Simulation summary

NiZnGa in Cmcm by r2SCAN meta-GGA → average volume per atom 12.8 Å³/atom
ZrTi2 in Cmcm by r2SCAN meta-GGA → average volume per atom 19.5 Å³/atom
GaTeBr in Cmc2₁ by HSE06+D3 → average volume per atom 29.7 Å³/atom
WRh₂ in Cmcm by r2SCAN meta-GGA → average volume per atom 14.3 Å³/atom